Calculated properties

Within DFT (PBEsol), WTiCN [No. 164] (+0.75% (0001) biaxial strain) is found to have a cell parameter a of 2.934 Å, a length of lattice vector c of 10.96 Å, a mass density of 10.48 g/cm³, a mean distance to the closest neighbouring atom of 2.158 Å, a shortest bond length from W to its first coordination sphere of 2.159 Å and a longest W bond length in the first coordination shell of 2.224 Å.